| compound | functional | remark | energy at the lower step edge relative to the terrace [eV] |
|---|---|---|---|
| a single W adatom at a close-packed step of Ir(100) | PBEsol | the adatom is metastable, as it's lower once it enters or rearranges the surface | -0.333 |
| lone Pd adatom at a step of V(110) whose edge runs along a close-packed row | PBEsol | - | -0.519 |
| isolated Ti adatom at the B-type step (triangular microfacet) on Pd(111) | PBEsol | the adatom is metastable, as it's lower once it enters or rearranges the surface; the program warned about an electronic state | -0.980 |
| isolated Bi adatom at the B-type step (triangular microfacet) on Al(111) | RPBE | - | -0.301 |
| lone Ir adatom at a step of Pt(100) whose edge runs along a close-packed row | RPBE | the adatom is metastable, as it's lower once it enters or rearranges the surface; functionals disagree on its spin | -0.195 |
| lone Sb adatom at a step of Nb(110) whose edge runs along a close-packed row | r²SCAN+rVV10 | the program warned about an electronic state; the slab's magnetism may be an artefact | -0.937 |
| isolated Co adatom at the A step of stepped Zr(0001) (square microfacet) | r²SCAN+rVV10 | functionals disagree on its spin; the slab's magnetism may be an artefact | -0.992 |
| a single Ti adatom at a B step (with a triangular microfacet) of Ag(111) | r²SCAN+rVV10 | the adatom is metastable, as it's lower once it enters or rearranges the surface | -0.773 |
| isolated Fe adatom at the A step of stepped Ru(0001) (square microfacet) | r²SCAN+rVV10 | the slab's magnetism may be an artefact | -0.956 |
| a single Ir adatom at a B step (with a triangular microfacet) of Re(0001) | PBEsol | - | -0.826 |
| isolated Nb adatom at the A step of stepped Cu(111) (square microfacet) | RPBE | the adatom is metastable, as it's lower once it enters or rearranges the surface | -0.904 |
| a single Ta adatom at an A step (with a square microfacet) of Os(0001) | RPBE | - | -1.415 |
| isolated Cr adatom at the B-type step (triangular microfacet) on Hf(0001) | RPBE | - | -0.467 |
| lone Fe adatom at a step of W(110) whose edge runs along a close-packed row | r²SCAN+rVV10 | the slab's magnetism may be an artefact | -0.499 |